DFT results

According to HSE06+D3, monoclinic Br2NbO (C2/m, monoclinic) has a cell volume per atom of 23.2 Å3/atom.
At the DFT (r2SCAN) level, rhombohedral MoNb2V3 (R-3m, rhombohedral) ((0001) in-plane biaxial strain of -2%) shows a cell volume per atom of 15.3 Å3/atom.